According to transition-state theory on RPBE//r²SCAN+rVV10, the reaction SiCl2(g) + Cl* → SiCl3* (insertion in a surface bond) at a surface Si atom on Cl-terminated Si(111) (1.15 nm² cell) (remark: not checked against measurements) has a log₁₀ of the rate of crossing the barrier from the gas, per free site, in s⁻¹, at p = 1 Torr and T = 400 °C of -12.7, a log₁₀ of the rate of crossing the barrier from the gas, per free site, in s⁻¹, at p = 1 Torr and T = 600 °C of -9.6, a log₁₀ of the rate of crossing the barrier from the gas, per free site, in s⁻¹, at p = 1 Torr and T = 800 °C of -7.6 and a log₁₀ of the rate of crossing the barrier from the gas, per free site, in s⁻¹, at p = 1 Torr and T = 1000 °C of -6.2. According to B2GP-PLYP-D3(BJ)//ωB97X-D3(BJ), the gas-phase dissociative electron attachment e⁻ + InF3(OMe2) → InF2(OMe2) + F⁻ (remark: not checked against measurements) has a 0 K thermochemical limit for the reaction of 1.33 eV. At the scalar-relativistic LDA level, an isolated system of one neutral scandium atom and one neutral selenium atom (lowest electronic state found, head-on collision, by centre-of-mass energy) (remark: not checked against measurements) shows a minimum internuclear distance at a collision energy of 1 eV of 1.678 Å, a minimum internuclear distance at a collision energy of 3 eV of 1.627 Å, a minimum internuclear distance at a collision energy of 10 eV of 1.499 Å, a minimum internuclear distance at a collision energy of 30 eV of 1.297 Å, a minimum internuclear distance at a collision energy of 100 eV of 1.026 Å and a minimum internuclear distance at a collision energy of 300 eV of 0.777 Å. At the HSE06 hybrid DFT level, lithium adatom on free-standing single-layer 1T-PtSe₂ (remark: such values missed their lab check) shows a (+/0) charge transition level above the VBM of 1.35 eV, a (+/0) charge transition level below the CBM of 0.63 eV, a defect level ε(+1/0) with respect to the vacuum level of -4.78 eV, a (0/-) charge transition level above the VBM of 1.85 eV, a (0/-) charge transition level below the CBM of 0.13 eV and a defect level ε(0/-1) with respect to the vacuum level of -4.29 eV. At the r²SCAN+SOC level, La₃B₂N₄ (space group #71) (r2SCAN structure, axes a < b < c) shows a ballistic-limit conductance per cross-sectional area, current crossing the (001) plane of 0.127 ×10¹⁵ S/m², a ballistic-limit conductance per cross-sectional area, current crossing the (100) plane of 0.211 ×10¹⁵ S/m², a ballistic-limit conductance per cross-sectional area, current crossing the (010) plane of 0.177 ×10¹⁵ S/m², a ballistic-limit conductance per cross-sectional area, current crossing the (110) plane of 0.195 ×10¹⁵ S/m², a ballistic-limit conductance per cross-sectional area, current crossing the (101) plane of 0.203 ×10¹⁵ S/m² and a ballistic-limit conductance per cross-sectional area, current crossing the (011) plane of 0.165 ×10¹⁵ S/m². At the ωB97M-V//ωB97X-D3(BJ) level, the WCl₄ + F⁻ channel of DEA to gaseous WFCl₄ (remark: not checked against measurements) shows a 0 K thermochemical limit for the reaction of 0.90 eV. At the rev-vdW-DF2//r²SCAN+rVV10 level, the reaction OH(surface) + HF(g) → F(surface) + H2O(g) on slab of GaN(0001) passivated with OH on ¾ of its uppermost Ga atoms and H₂O on the remaining ¼, after one-for-one replacement of OH by F to a coverage of 8.6 F/nm² (1.05 nm² cell) (remark: not checked against measurements; the polar slab has an unscreened field; the starting surface has a lower form) shows an average ΔE of reaction over the coverage range from zero to the present coverage of -0.17 eV and a coverage-averaged reaction energy, 5.7 nm⁻² → this coverage of -0.04 eV. At the a mean-field microkinetic model on optB88-vdW//rev-vdW-DF2 (worse than guessing on published processes) level, thermal ALD of iridium from (ethylcyclopentadienyl)(1,5-cyclooctadiene)iridium and O₂ on Ir(111) (doses: 10 Pa for 2 s then 100 Pa for 10 s, with 5 s purges, cod: 1,5-cyclooctadiene) (remark: this model missed its lab check; the model has no sink for the precursor's carbon, so any that stays limits growth; etching; that may be false, as this functional puts deposition too far uphill; the outcome rests on a by-product's vapour pressure, which is very unsure; etching may be this functional's error) shows a net growth per cycle (GPC) of Ir at 400 °C of -0.68 atoms/nm². According to LAK on r²SCAN geometries, 3C-SiC (F-43m) with N on 3.12% of the C sites (1.5×10²¹ cm⁻³) (periodic array of neutral dopants, at the undoped r2SCAN lattice, no spin-orbit coupling) (remark: the same calculation in HSE06 missed its lab check) has an ε_F − ε_v of 2.719 eV, a m*_opt (electrons) of 0.379 m0 and a bare free-carrier plasmon energy of 2.35 eV. According to ωB97X-D3(BJ), gaseous TiI3 (name: titanium triiodide) has a charge on the Ti atom from Hirshfeld population analysis (HPA) of 0.28 e, a Hirshfeld charge per I atom of -0.09 e, a Hirshfeld ρ_s(Ti) of 1.03 and a Hirshfeld spin population per I atom of -0.01. At the LAK on r²SCAN geometries level, an O atom (bonded to 3 In and 1 Zn at 2.00 to 2.26 Å) in non-crystalline In-Zn oxide of metal composition In:Zn = 1:1 (defect-free, quenched sample 4) (remark: such values missed their lab check; a learned potential made the glass) shows a ¹⁷O C_Q of -1.15 MHz. According to r²SCAN+rVV10//rev-vdW-DF2, surface-bound (CH₃)₃CN on the (111) facet of molybdenum (1.55 nm² cell) (remark: not checked against measurements) has an average formation energy ΔE_form per adsorbed species at 0.6 adsorbates/nm², with gaseous CH₄, NH₃ and H₂ as references of 1.67 eV, an average formation energy ΔE_form per adsorbed species at 1.3 adsorbates/nm², with gaseous CH₄, NH₃ and H₂ as references of 1.66 eV, an average formation energy ΔE_form per adsorbed species at 1.9 adsorbates/nm², with gaseous CH₄, NH₃ and H₂ as references of 1.66 eV, an average formation energy ΔE_form per adsorbed species at 2.6 adsorbates/nm², with gaseous CH₄, NH₃ and H₂ as references of 1.74 eV, an average formation energy ΔE_form per adsorbed species at 3.2 adsorbates/nm², with gaseous CH₄, NH₃ and H₂ as references of 1.79 eV and an average formation energy ΔE_form per adsorbed species at 3.9 adsorbates/nm², with gaseous CH₄, NH₃ and H₂ as references of 2.05 eV. At the ωB97M-V/SMD//B3LYP-D4 level, the In-O scission intermediate (In₂O₃ model cluster: In(OH)₂(H₂O)-OIn(OH)₂(H₂O), etchant: HBr, solvent: water) (3 further explicit waters, etchant at 1 mol/L, its parts already together, a path on which the metal first binds the new group; at this point: with the bond whole and a new group other than water on the metal) (remark: a structure keeps a stray imaginary mode) shows an In(central)–O(leaving) Wiberg index of 0.34, an IAO partial charge of the central In of 1.40 e, an IAO charge on the leaving O of -0.90 e and an In-Br Wiberg bond order (new bond) of 0.65. At the rev-vdW-DF2 level, an ordered monolayer of the phosphonic acid C10H6F17O3P (R-PO(OH)2 → RPO3* + H2, R = 1H,1H,2H,2H-perfluorodecyl) on bare Cu(111) (2.6 molecules per nm², 1 per cell) (remark: this kind of calculation missed its lab check) shows a monolayer height, measured from the uncoated surface's highest atom to the molecules' highest atom with H omitted of 12.6 Å. At the r2SCAN meta-GGA level, an In atom (with a share of the trapped electrons; neighbours O at 2.16, 2.19 and 2.20 Å; nearest metal Zn at 2.75 Å; 3.31 Å from the defect) at interstitial H (charge -1; as a hydroxyl; nearest metals Zn at 2.4 Å, Zn at 2.5 Å, Zn at 2.6 Å, In at 2.8 Å and Zn at 3.1 Å) in a-InGaZnO (In:Ga:Zn = 1:1:2) (remark: not checked against measurements; a learned potential made the glass; it may ionize in a larger cell; metals trap two of the electrons, and in HSE06 such forms are almost never as stable as charge +1; without the cell's charged background, about 0.2 eV higher per unit of positive charge; with the core hole its sign may differ) shows a ΔE_B(In 1s, initial state) with respect to the pristine-film In average of -0.22 eV and an initial-state ΔBE(In 1s) vs. the same atom without the defect of -0.27 eV. According to HSE06 hybrid DFT, a Fe-for-Hf substitution in zircon-type hafnium silicate (remark: this charge state isn't settled) has a r_min(Fe–O), charge state q = 0 of 2.00 Å, an iron displacement from the lattice site in the 0 charge state of 0.23 Å, a r_min(Fe–O), charge state q = -1 of 2.08 Å, an iron displacement from the lattice site in the -1 charge state of 0.01 Å, a r_min(Fe–O), charge state q = -2 of 2.13 Å and an iron displacement from the lattice site in the -2 charge state of 0.16 Å. At the HSE06 on r²SCAN geometries level, an O atom (bonded to 2 In and 1 Ga at 1.85 to 2.17 Å) in amorphous InGaZnO4 of low density (5.24 g/cm³) (defect-free, quenched sample 1) (remark: such values missed their lab check; a learned potential made the glass) shows a ¹⁷O C_Q of 3.97 MHz. At the r²SCAN+rVV10 level, an AbC AcB-stacked antiparallel heterobilayer of SnS₂ on HfS₂ (sites lettered from the bottom, anions in capitals, strained to a common lattice) (remark: not checked against measurements) shows an interlayer separation measured between the facing planes of atoms of 3.053 Å, a potential step ΔV (upper minus lower vacuum) of 13.5 mV, an interlayer shear mode (SM) frequency for rigid layers of 17.0 cm-1, an interlayer breathing mode of rigid layers of 32.1 cm-1 and a net number of electrons transferred per unit area from the lower layer to the upper layer of 0.14 ×10¹² cm⁻². At the r2SCAN meta-GGA level, a vacancy of Al in alpha-Al2O3 (space group R-3c) (net spin 2 μB at charge -1 and 1 μB at charge -2, in a metastable form at charge -1) (remark: less sure for a partly filled level; such values missed their lab check) shows a relaxation energy in charge state -1, from the equilibrium geometry of charge state -2 of 0.53 eV, a S (q = -1, from the q = -2 geometry) of 6.9, a ħω_eff, charge state q = -1, along the -1/-2 configuration coordinate of 43 meV, a relaxation energy in charge state -2, from the equilibrium geometry of charge state -1 of 0.61 eV, a S (q = -2, from the q = -1 geometry) of 8.4 and a ħω_eff, charge state q = -2, along the -1/-2 configuration coordinate of 45 meV. According to PBE0-D3(BJ), the gas-phase reaction Cr(CO)5(N2) → Cr(CO)5 + N2 (remark: this method missed its lab check) has a ΔH_diss(298 K) of the bond of 93.9 kJ/mol and a ΔS_rxn at 298 K and 1 bar of 149 J/(mol K). According to PBE0-D3(BJ)//ωB97X-D3(BJ), the gas-phase dissociative ionization e⁻ + LaHEt2 → LaEt2 + H⁺ + 2 e⁻ (remark: not checked against measurements) has a 0 K thermochemical limit for the reaction of 16.51 eV. At the scalar-relativistic ωB97M-V level, an isolated system of one neutral aluminum atom and one neutral silicon atom (lowest electronic state found, classical scattering by the repulsive part of the potential, by centre-of-mass energy) (remark: not checked against measurements) shows a transport cross section at 100 eV of 2.66 Å², a transport cross section at 300 eV of 1.42 Å², a transport cross section at 1000 eV of 0.644 Å² and a transport cross section at 3000 eV of 0.253 Å². At the HISS level, W on Hf's site in HfZrO4 (space group Pc) (net spin 1 μB at charge +1 and 2 μB at charge 0) (remark: the host also self-traps holes; such values missed their lab check) shows a vertical transition energy for radiative hole capture, initial charge state 0 of 2.86 eV and an optical ionization energy (vertical) for hole detrapping from charge +1 of 4.91 eV. At the RPBE level, a Zn-for-Al substitution in CsCl-type ruthenium aluminide (remark: not checked against measurements) shows an isotropic elastic dipole (positive for lattice expansion) of 0.7 eV.